## PbB5O7F3 [Cmc21]
r²SCAN results
remark: signs depend on the cell's orientation
Pockels coefficient r51: 2.36 pm/V
Pockels coefficient r13: 2.25 pm/V
Pockels coefficient r33: -1.42 pm/V
Pockels coefficient r42: -0.69 pm/V
Pockels coefficient r23: 0.14 pm/V